Simulation summary

With DFT (r2SCAN), we obtain for L10 RhTi a nearest-neighbour bond length d(Ti–Rh) of 2.69 Å.

Calculations on Au2BiTe in R-3m with r2SCAN+rVV10 yield an average Bader volume of Au of 23.9 Å3, an average Bader volume of Bi of 24.2 Å3 and an average Bader volume of Te of 25.5 Å3.